Computed values

r²SCAN-D4//ωB97X-D3(BJ) predicts that the gas-phase dissociative ionization e⁻ + Fe(C2Me2)(CO)3 → Fe(CO)3 + MeC≡CMe⁺ + 2 e⁻ (C2Me2: 2-butyne) (remark: not checked against measurements; the double hybrid and the other functionals disagree) has a reaction threshold energy from thermochemistry at 0 K of 11.09 eV.